DFT results

Cs<sub>2</sub>NaTlF<sub>6</sub> [Fm-3m, #225] was studied in DFT (PBEsol), where its static ε<sub>r</sub> equals 9.

Within r2SCAN meta-GGA, Rb<sub>2</sub>YBiTe<sub>4</sub> [P2/m, #10] is found to have a static ε<sub>r</sub> of 19.

Within r2SCAN meta-GGA, Ga<sub>5</sub>Al<sub>3</sub>N<sub>8</sub> [P3m1, #156] is found to have a static ε<sub>r</sub> of 9.

Within DFT (PBEsol), Na<sub>2</sub>InSbIBr<sub>5</sub> [P1, #1] is found to have a static ε<sub>r</sub> of 20.

Within DFT (PBEsol), LaAlTa<sub>2</sub>O<sub>8</sub> [Imm2, #44] is found to have a static ε<sub>r</sub> of 39.

Na<sub>2</sub>LiInBr<sub>2</sub>Cl<sub>4</sub> [P1, #1] was studied in DFT (PBEsol), where its static ε<sub>r</sub> equals 7.

GaAl3P3As [P3m1] was studied in DFT (PBEsol), where its static ε<sub>r</sub> equals 11.

SrB<sub>2</sub>PtO<sub>6</sub> [R-3, #148] (+2% biaxial strain in the (11-20) plane) was studied in DFT (PBEsol), where its static ε<sub>r</sub> equals 9.